Task: estimate the DFT (LDA) result for TaNbN2 [Cm] (-1.2% uniaxial strain along [001]).
Answer: longest center-to-vertex distance in the Nb coordination polyhedron 2.152 Å and mean strain normal to the load axis 0.323 %

Task: estimate the DFT-PBE result for TaNbP4 [Cm] (+1.5% uniaxial strain along [100]).
Answer: longest center-to-vertex distance in the Nb coordination polyhedron 2.651 Å and mean strain normal to the load axis -0.293 %

Q: What does DFT-PBEsol give for NbTaO4 [Cmmm] (at 5 GPa)?
A: The longest center-to-vertex distance in the Nb coordination polyhedron is 2.061 Å and the relative volume variation is -1.823 %.

Task: estimate the DFT-PBE result for VNbS4 [Cmmm] (+2% biaxial strain in the (001) plane).
Answer: longest center-to-vertex distance in the Nb coordination polyhedron 2.560 Å and strain along the (001) plane normal -1.219 %

Q: What does DFT-PBE give for Nb3TaN4 [Pmm2] (-3% biaxial strain in the (001) plane)?
A: The longest center-to-vertex distance in the Nb coordination polyhedron is 2.209 Å and the strain along the (001) plane normal is 1.994 %.

Task: estimate the DFT-PBEsol result for Nb2O5 [Pmmn].
Answer: longest center-to-vertex distance in the Nb coordination polyhedron 2.192 Å

Q: What does PBE+D3(BJ) give for NbS2Cl2 [C2/m] (-1.2% uniaxial strain along [001])?
A: The longest center-to-vertex distance in the Nb coordination polyhedron is 2.874 Å and the mean strain normal to the load axis is 0.214 %.

Q: What does DFT-PBEsol give for MoNbO5 [Amm2]?
A: The longest center-to-vertex distance in the Nb coordination polyhedron is 2.004 Å.

Q: What does DFT-PBEsol give for NbTiO4 [Cmmm] (+3% biaxial strain in the (001) plane)?
A: The longest center-to-vertex distance in the Nb coordination polyhedron is 2.061 Å and the strain along the (001) plane normal is -2.290 %.

Task: estimate the DFT (r2SCAN) result for Nb2VN3 [C2/m] (+3% biaxial strain in the (001) plane).
Answer: longest center-to-vertex distance in the Nb coordination polyhedron 2.242 Å and strain along the (001) plane normal -1.825 %

Q: What does DFT-PBE give for YNbO4 [P21/c] (-2.4% uniaxial strain along [001])?
A: The longest center-to-vertex distance in the Nb coordination polyhedron is 2.057 Å and the mean strain normal to the load axis is 0.793 %.

Q: What does DFT-PBEsol give for NbTaCN [Pm] (+1% biaxial strain in the (001) plane)?
A: The longest center-to-vertex distance in the Nb coordination polyhedron is 2.275 Å and the strain along the (001) plane normal is -0.558 %.

Task: estimate the DFT-PBEsol result for Mo2W2Nb [Fmmm] (-1% biaxial strain in the (100) plane).
Answer: longest center-to-vertex distance in the Nb coordination polyhedron 3.185 Å and strain along the (100) plane normal 0.763 %

Task: estimate the DFT (LDA) result for Sn2Nb [Fddd] (+1% uniaxial strain along [010]).
Answer: longest center-to-vertex distance in the Nb coordination polyhedron 2.928 Å and mean strain normal to the load axis -0.313 %

Task: estimate the rev-vdW-DF2 result for MoNb3S8 [Pmm2].
Answer: longest center-to-vertex distance in the Nb coordination polyhedron 2.481 Å

Task: estimate the DFT-PBE result for NbTaP2 [C2] (+1% biaxial strain in the (010) plane).
Answer: longest center-to-vertex distance in the Nb coordination polyhedron 2.564 Å and strain along the (010) plane normal -0.879 %

Q: What does DFT-PBEsol give for Nb3TaP4 [C2] (+3% biaxial strain in the (001) plane)?
A: The longest center-to-vertex distance in the Nb coordination polyhedron is 2.606 Å and the strain along the (001) plane normal is -1.217 %.

Task: estimate the DFT-PBE result for NbTi4N5 [C2/m] (+1.5% biaxial strain in the (100) plane).
Answer: longest center-to-vertex distance in the Nb coordination polyhedron 2.206 Å and strain along the (100) plane normal -1.039 %

Task: estimate the DFT-PBEsol result for Nb2ZrHfO8 [Pmm2].
Answer: longest center-to-vertex distance in the Nb coordination polyhedron 2.378 Å

Q: What does DFT-PBE give for Nb2HfPb3O9 [Cmmm] (+1% uniaxial strain along [010])?
A: The longest center-to-vertex distance in the Nb coordination polyhedron is 2.059 Å and the mean strain normal to the load axis is -0.351 %.

Task: estimate the DFT-PBE result for NbTaLi2O6 [C2] (-4.5% biaxial strain in the (001) plane).
Answer: longest center-to-vertex distance in the Nb coordination polyhedron 2.010 Å

Task: estimate the DFT-PBE result for NbTaY2O8 [C2] (+1.5% biaxial strain in the (010) plane).
Answer: longest center-to-vertex distance in the Nb coordination polyhedron 1.940 Å and strain along the (010) plane normal -1.068 %

Task: estimate the DFT (r2SCAN) result for MoNbTaP3 [Amm2] (-1% uniaxial strain along [100]).
Answer: longest center-to-vertex distance in the Nb coordination polyhedron 2.528 Å and mean strain normal to the load axis 0.370 %

Task: estimate the DFT-PBEsol result for NbZrP [Pnma].
Answer: longest center-to-vertex distance in the Nb coordination polyhedron 2.769 Å

Q: What does DFT-PBEsol give for NbTaN [Cm] (+1.5% biaxial strain in the (001) plane)?
A: The longest center-to-vertex distance in the Nb coordination polyhedron is 2.168 Å and the strain along the (001) plane normal is -1.261 %.

Task: estimate the r2SCAN+D3(BJ) result for MoNbSe4 [Cm] (-1.5% uniaxial strain along [100]).
Answer: longest center-to-vertex distance in the Nb coordination polyhedron 2.587 Å and mean strain normal to the load axis 0.138 %

Q: What does DFT-PBEsol give for K2SbNbO6 [Pmm2] (-1% biaxial strain in the (100) plane)?
A: The longest center-to-vertex distance in the Nb coordination polyhedron is 2.055 Å and the strain along the (100) plane normal is 0.390 %.

Q: What does DFT (r2SCAN) give for NbTi2N3 [Immm]?
A: The longest center-to-vertex distance in the Nb coordination polyhedron is 2.203 Å.

Q: What does DFT-PBE give for Nb3B4 [Immm]?
A: The longest center-to-vertex distance in the Nb coordination polyhedron is 2.580 Å.

Task: estimate the DFT-PBE result for Nb5Ta3N8 [Imm2] (-2.4% uniaxial strain along [001]).
Answer: longest center-to-vertex distance in the Nb coordination polyhedron 2.228 Å and mean strain normal to the load axis 0.598 %

Task: estimate the DFT-PBEsol result for TaNb7N8 [Fmm2].
Answer: longest center-to-vertex distance in the Nb coordination polyhedron 2.221 Å

Q: What does DFT-PBEsol give for NbTiV2Si4 [Pmmm]?
A: The longest center-to-vertex distance in the Nb coordination polyhedron is 2.901 Å.